{"compound": "GaN (gallium nitride)", "system": "cadmium–indium defect pair (Cd_Ga–In_Ga), charge 0, spin 1/2, about Cs symmetry, nucleus: Ga with 4 N at 1.93 to 1.95 Å, 1.95 Å from the atom with the most spin, mean of 2 alike", "method": "r2SCAN on HSE06 geometries", "remark": "the isotropic part lacks core polarization; in a test radical the isotropic part was over 25% off the all-electron value", "Fermi contact term for ⁶⁹Ga [MHz]": -69.5, "dipolar hyperfine coupling T(⁶⁹Ga) (A∥ = A_iso + 2T) [MHz]": 1.41}
{"compound": "pristine Ru(0001)", "system": "surface Ru atom (bonded to 9 Ru, and to O of the adsorbate; level with the adsorbate-free surface's top heavy atom) beside intact adsorbed tBuOH, 0.99 nm⁻² coverage", "method": "r2SCAN+rVV10", "lower end of the Ru–Ru bond-length range [Å]": 2.60, "maximum Ru–Ru bond length [Å]": 2.73, "interatomic distance of the Ru-O bond (substrate to adsorbate) [Å]": 2.24}
{"compound": "amorphous In-Ga-Zn-O (In:Ga:Zn = 2:1:1)", "system": "Zn atom (bonded to 4 O; 2.62 Å from the defect) at interstitial H (charge -1; as a hydroxyl; nearest metals Zn at 2.6 Å, In at 2.7 Å, In at 3.0 Å, In at 3.1 Å and In at 3.1 Å)", "method": "HSE06 on r2SCAN geometries", "remark": "such values missed their lab check; a learned potential made the glass; metals trap two of the electrons, and in HSE06 such forms are almost never as stable as charge +1; includes a lasting rearrangement of the glass", "C_Q(⁶⁷Zn) [MHz]": 18.5}
{"compound": "β-Si3N4(0001) with 6.0 NH2 and 6.0 NH per nm²", "system": "etch step (*N)ZrF3 + HF(g) → *NH + ZrF4(g) (HF breaking the last Zr-N back bond; once the site has reacted with 2 HF; Zr in place of the reacting Si atom; the site also has a dative bond to *NH2), 1.50 nm² cell", "method": "transition-state theory on HSE06-D3(BJ)//r2SCAN+rVV10", "remark": "r2SCAN+rVV10 missed its lab check on barriers; the products lie above the transition state", "log10 of the rate constant in s⁻¹ for reaction from the adsorbed state at 25 °C": -7.9, "log10 of the rate constant in s⁻¹ for reaction from the adsorbed state at 250 °C": 0.9, "log10 of the rate constant in s⁻¹ for reaction from the adsorbed state at 600 °C": 5.6}
{"compound": "V_O in amorphous In-Hf-O (In:Hf = 5:1 at. ratio)", "system": "5-site average, 4 In around the O site, Fermi level at the CBM, chemical potential from ½O2", "method": "HSE06", "remark": "a learned potential made the glass; not checked against measurements", "E_form, charge state +2 [eV]": 2.79}
{"compound": "luzonite Ga3AlAs4", "space_group": "P-43m", "system": "interstitial Si, an ordered alloy", "method": "r2SCAN", "closest silicon–gallium distance, charge state +2 [Å]": 2.63, "closest silicon–gallium distance, charge state 0 [Å]": 2.26, "closest silicon–gallium distance, charge state -2 [Å]": 2.30}
{"compound": "pristine Cu(100)", "system": "ordered monolayer of the phosphonic acid C6H2F5O3P (R-PO(OH)2 → RPO3H* + ½ H2, R = pentafluorophenyl), molecular coverage 2.63 nm⁻², 1 per periodic cell", "method": "r2SCAN+rVV10 on rev-vdW-DF2 geometries", "remark": "this kind of calculation missed its lab check; such changes were mostly too negative", "work-function modification Δϕ due to the coating [eV]": -0.23}
{"compound": "(10-10) surface of AlN, otherwise clean", "system": "reaction SiH3* → SiH2* + H* (decomposition of an adsorbed fragment; the group's H moves to a surface Al atom that is three or more bonds from its site, and its Si atom bonds to a surface N atom that is two bonds from its site) at two bonded surface atoms (Al-H and N-SiH3), simulation cell of area 1.23 nm²", "method": "r2SCAN+rVV10", "ZPVE correction to the barrier [eV]": -0.07, "zero-point correction to the reaction energy [eV]": -0.06}